Calculated properties

TASK run on C vacancy near the SiO2/SiC (4H) interface on the polar faces, structure model 3, SiO2 on C-face 4H-SiC(000-1), interface 2, 5.8 Å deep in the 4H-SiC, site with 4 Si neighbours (remark: one site in one model; a metastable level in HSE06; the same calculation in HSE06 missed its lab check) finished: thermodynamic transition level ε(0/-1) relative to the 4H-SiC valence band maximum = 2.58 eV, thermodynamic transition level ε(-1/-2) relative to the 4H-SiC valence band maximum = 2.29 eV